* PdAc2Te4 in P4/mmm: r2SCAN+rVV10 density ρ 7.20 g/cm³, decomposition energy (negative if stable) 116 meV per atom, crystal binding energy relative to isolated atoms 4.54 eV per atom
* Mn3CuKS4 in Ima2, spin-unpolarized: PBE density ρ 3.56 g/cm³, crystal binding energy relative to isolated atoms 3.73 eV per atom, electronic DOS g(E_F) 0.91 per eV per atom
* (H3O)H2SO4(HSO4)·H2O in P1, no spin: r2SCAN calculated band gap E_g 6.35 eV
* MnLaGe3 in P6_3/mmc: r2SCAN magnetization M 0.62 μB per atom
* Mn(NH2)2 in C2/m: r2SCAN heat of formation -0.36 eV per atom
* SnCs2Se3 in Cmcm: r2SCAN+rVV10 heat of formation -1.06 eV per atom
* Bi4Au3Pr3 in I-43d, spin-unpolarized: PBE heat of formation -0.75 eV per atom
* AuAgCs2Cl6 in P2_1: r2SCAN+rVV10 density ρ 4.30 g/cm³, decomposition energy (negative if stable) 82 meV per atom, crystal binding energy relative to isolated atoms 2.94 eV per atom
* TiSc2CaS6 in C2/m: HSE06 calculated lowest direct bandgap 2.18 eV
* Gd2CaNa2O5 in Cmcm: PBE heat of formation -2.75 eV per atom
* K8Fe3S8 in C2: r2SCAN cell volume per atom 27.6 A^3/atom
* Cu2CoI4 in I-42m: HSE06 cell volume per atom 32.5 A^3/atom
* Bi2TlCa3Ba3 in P-62m: r2SCAN+rVV10 density ρ 5.58 g/cm³, decomposition energy (negative if stable) -7 meV per atom, crystal binding energy relative to isolated atoms 3.16 eV per atom, electronic DOS g(E_F) 0.73 per eV per atom
* V2Li3O5 in C2/m: r2SCAN+U cell volume per atom 8.7 A^3/atom
* Nb5Ge3C in P6_3/mcm: r2SCAN heat of formation -0.61 eV per atom
* Sn2B2O3Te2 in P3: r2SCAN+rVV10 magnetization M 0.00 μB per atom
* MnCr5B4 in P4/m: PBE magnetization M 0.00 μB per atom
* Ti2Ag in I4/mmm: r2SCAN cell volume per atom 17.1 A^3/atom
* Pb2Pd2Sr in I4/mmm: r2SCAN cell volume per atom 25.9 A^3/atom
* Li2SO4·H2O in P21: r2SCAN+rVV10 density ρ 2.15 g/cm³, decomposition energy (negative if stable) -6 meV per atom, crystal binding energy relative to isolated atoms 4.30 eV per atom [measured: density 2.06 g/cm³ (monoclinic)]
* TlRu2O4(AsO4) in C2: r2SCAN calculated band gap E_g 0.58 eV
* HfBa2S4 in I4/mmm: r2SCAN+rVV10 calculated band gap E_g 1.14 eV
* VMo2C3 in P63/mmc: PBE heat of formation -0.13 eV per atom
* BiLaOSe2 in P4/nmm: r2SCAN+rVV10 density ρ 6.97 g/cm³, decomposition energy (negative if stable) -6 meV per atom, crystal binding energy relative to isolated atoms 4.95 eV per atom